{"formula": "C9H14N2O2S", "sg": "P-1, no. 2", "xc": "r2SCAN+rVV10", "effective mass of electrons at an angle of 6° to [1−10] [m_0]": 2.4, "effective mass of electrons at an angle of 5° to [110] [m_0]": 3.7, "effective mass of electrons at an angle of 5° to the normal of the ab plane [m_0]": 9.4}
{"formula": "PaBiSi2O8", "sg": "I-4m2, no. 119", "xc": "r2SCAN", "m_e* along c [m_0]": 8.0}
{"formula": "CdAl2SeS3", "sg": "P1", "xc": "r2SCAN", "effective mass of electrons at an angle of 4° to the normal of the ab plane [m_0]": 0.36, "effective electron mass m*_e (⊥ to that direction) [m_0]": 0.25}
{"formula": "Cu3As4O6F6", "sg": "Cm", "xc": "r2SCAN", "electron effective mass along a [m_0]": 11, "m_e* along b [m_0]": 17, "electron effective mass perpendicular to the ab plane [m_0]": 49}
{"formula": "In2PaVO8", "sg": "Cmmm", "xc": "r2SCAN", "m_e* along c [m_0]": 1.2, "electron effective mass along a [m_0]": 2.8, "m_e* along b [m_0]": 3.8}
{"formula": "SnBi4S7", "sg": "P21/m, no. 11", "xc": "r2SCAN+rVV10", "m_e* along b [m_0]": 0.18, "effective electron mass at 20° to the a direction [m_0]": 0.51, "effective mass of electrons at an angle of 8° to [101] [m_0]": 2.3}
{"formula": "SnP2O7", "sg": "P21/c", "xc": "r2SCAN", "effective mass of electrons at an angle of 12° to the normal of the ab plane [m_0]": 0.61, "m_e* along b [m_0]": 0.74, "effective electron mass at 12° to the a direction [m_0]": 0.77}
{"formula": "CsBaB3H12", "sg": "P21212, no. 18", "xc": "r2SCAN", "m_e* along c [m_0]": 0.81, "m_e* along b [m_0]": 2.0, "electron effective mass along a [m_0]": 2.3}